First-principles data

| formula | case | functional | remark | result |
|---|---|---|---|---|
| InGaZnO<sub>4</sub> in the amorphous state | O atom (neighbours Ga at 1.97 Å (which has 5 O), In at 2.07 Å (5 O), In at 2.08 Å (5 O)), sample 2, generated by quenching, no defect introduced, smeared by 1 eV, energy axis anchored to the peak position measured for ZnO | r2SCAN with a full core hole | not checked against measurements; a learned potential made the glass | X-ray absorption cross-section σ at O K-edge peak 1 of 3 0.83 Mb; σ<sub>peak</sub> (O K-edge, 2nd of 3 peaks) 0.62 Mb; O K-edge absorption cross section at the 3rd of 3 peaks 0.41 Mb |
| amorphous InZnO_x (In/Zn = 1/3) | O atom (neighbours Zn at 1.96 Å (which has 4 O), Zn at 1.98 Å (4 O), In at 2.06 Å (5 O), Zn at 2.34 Å (5 O)), sample 4, generated by quenching, no defect introduced, smeared by 1 eV, energy axis anchored to the peak position measured for ZnO | r2SCAN with half a core hole | not checked against measurements; a learned potential made the glass | X-ray absorption cross-section σ at O K-edge peak 1 of 2 1.40 Mb; σ<sub>peak</sub> (O K-edge, 2nd of 2 peaks) 0.55 Mb |
| amorphous phase of In-Ga-Zn-O with 2:1:1 cation stoichiometry | O atom (of a hydroxyl; neighbours In at 2.22 Å (which has 5 O), In at 2.30 Å (6 O), In at 2.45 Å (6 O); H at 0.986 Å; 0.99 Å from the defect) at interstitial H (charge +1; as a hydroxyl; nearest metals In at 2.6 Å, Ga at 2.6 Å, In at 2.6 Å, Ga at 2.6 Å and In at 2.9 Å), spectral broadening 1 eV, measured ZnO peak used as the energy calibration standard | r2SCAN with a full core hole | not checked against measurements; a learned potential made the glass; includes a lasting rearrangement of the glass | X-ray absorption cross-section σ at O K-edge peak 1 of 2 0.92 Mb; σ<sub>peak</sub> (O K-edge, 2nd of 2 peaks) 1.22 Mb |
| amorphous phase of In-Ga-Zn-O with 1:1:4 cation stoichiometry | mean spectrum of 8 random O atoms, sample 2, generated by quenching, no defect introduced, smeared by 1 eV, energy axis anchored to the peak position measured for ZnO | r2SCAN with half a core hole | not checked against measurements; a learned potential made the glass | O K-edge XAS cross section at the maximum of the sole peak 1.11 Mb |